Simulation summary

TiSi2 on H-terminated diamond(111); r²SCAN; interfacial energy per unit area (γ_int) 0.69 J m⁻²
hydrogen interstitial defect at the interface of SiO2 with silicon (001), graded model, 1.69 x 10^14 cm^-2; r²SCAN (remark: another sort of site lies lower; energies inside the oxide are probably several eV too high; a lone dopant may differ; an idealized interface; this method failed its lab check); energy of an interstitial in bulk Si relative to the main interface site 0.40 eV; interstitial site energy at the interface, referenced to the main interface site 0.00 eV; E(X_O, interface) − E(X, main interface site) -0.27 eV; interstitial energy in the SiO2 interior with respect to the main interface site 0.99 eV